First-principles data

Task: estimate the spin-polarized r2SCAN+rVV10 on geometries relaxed without spin result for a short-circuited Cr(001)/PbTiO3(001)/Cr(001) capacitor with a tetragonal P4mm film (16 cation planes thick, ending in TiO2 below and PbO above, bcc Cr strained to fit the film, abrupt single-domain model, polarized away from the top interface) (remark: the same calculation in HSE06 missed its lab check; sensitive to the k-mesh; carriers spilled into the film in r2SCAN+rVV10, so barriers and fields reflect a pinned band edge, not the interface).
Answer: n-type Schottky barrier with polarisation pointing away from the interface -0.11 eV, electron barrier height for polarization directed toward the interface -0.15 eV, hole barrier height for polarization directed away from the interface 2.13 eV and Schottky barrier for holes ΦBp (P toward the contact) 2.16 eV

Q: What does TASK on r2SCAN+rVV10 geometries give for 2H-MoTe2:I (P63/mmc, [I] = 5.4×10²⁰ cm⁻³, 2.08% of Te sites) (bulk layered crystal, periodic array of neutral dopants, at the undoped r2SCAN+rVV10 lattice, no spin-orbit coupling) (remark: not checked against measurements; the sampled k-points may miss some valleys)?
A: The Fermi level relative to the conduction band minimum of the undoped host at the same electron concentration with a jellium background is 0.074 eV.

Task: estimate the r2SCAN result for palladium diffusing by the vacancy mechanism in tungsten carbide WC (#187) (on C's site, paired with a vacancy of C).
Answer: Bader charge of Pd in the lowest-energy configuration -0.61 e, Pd magnetic moment in the lowest-energy configuration 0 μB, ΔV_rel (ground state) 11.6 Å3, minimum Pd-W distance in the ground state 2.37 Å and minimum Pd-C distance in the ground state 2.46 Å

Q: What does rev-vdW-DF2 give for an ordered monolayer of the amine C8H19N (R-NH2 → RNH2*, R = octyl) on bare rutile GeO2(110) (4.2 molecules per nm², 3 per cell) (remark: not checked against measurements; sensitive to the slab's thickness; not every molecule is bonded to the surface)?
A: The grafting energy per molecule from the vapour onto the ungrafted surface (favourable when negative) is -1.96 eV and the reaction energy per unit area relative to the uncoated surface and gas-phase molecules (negative = favorable) is -8.2 eV/nm².